First-principles data

DFT-PBEsol run on Si(100)-(2×1):H with one H bonded to each Si of every dimer, band of the Si-H stretch of SiH bonded to Ru and three Si (one mode per cell) at the reacting site after the step Si-H* + RuCp2 → Si-Ru(C5H5)* + CpH, simulation cell of 1.2 nm² (remark: the product may have lower forms) finished: harmonic frequency ω = 1957 cm⁻¹
rev-vdW-DF2 run on OH-terminated α-cristobalite SiO2(101) with 4.9 single Si-OH groups per nm², band of the O-C stretch of CH3 bonded to O (mixed with the skeletal bend at Hf bonded to five O; the 3rd highest in wavenumber of 3 such; one mode per cell) at the reacting site after the step O-H* + Hf(OMe)4 → O-Hf(OMe)3* + MeOH, simulation cell of 1.6 nm² (remark: such values missed their lab check in r2SCAN+rVV10; the product may have lower forms) finished: harmonic frequency ω = 1032 cm⁻¹